Calculated properties

According to Boltzmann transport with scattering in proportion to the density of states (r2SCAN's bands fitted to HSE06's, with spin-orbit coupling), monoclinic NbTe₃I (No. 15) (temperature: 600, bands: hse06, doping: 19) has a thermopower at n = 10¹⁹ cm⁻³ and T = 600 K with a scattering rate proportional to the density of states of -418 μV/K and a S (p = 10¹⁹ cm⁻³, T = 600 K, 1/τ ∝ DOS) of 397 μV/K.